First-principles data

formula; system; functional; remark; initial-state Ga 1s binding-energy shift (relative to its element's mean in the defect-free film) [eV]; initial-state Ga 1s binding-energy shift (relative to the same atom without the defect) [eV]
low-density amorphous structure of InGaZnO4 at 4.75 grams per cubic centimetre; "Ga atom (bonded to 4 O; 3.70 Å from the defect) at interstitial H (charge -1; as a hydroxyl; nearest metals Zn at 2.5 Å, Zn at 2.5 Å, Zn at 3.2 Å, Ga at 3.6 Å and In at 3.6 Å)"; r2SCAN meta-GGA; "not checked against measurements; a learned potential made the glass; metals trap two of the electrons, and in HSE06 such forms are almost never as stable as charge +1; without the cell's charged background, about 0.2 eV higher per unit of positive charge; with the core hole its sign may differ"; -0.01; -0.15